Computed values

According to r²SCANh, wadsleyite (Mg2SiO4) has a calculated electronic band gap of 6.49 eV. In experiments on Mg2SiO4 (forsterite, Pnma), the band gap is 8.7 eV (300 K, normal-incidence specular reflectance). At the GLLB-SC level, C18H12F4 [P-1] (under uniaxial strain of +1% in the [010] direction) shows a calculated electronic band gap of 2.46 eV.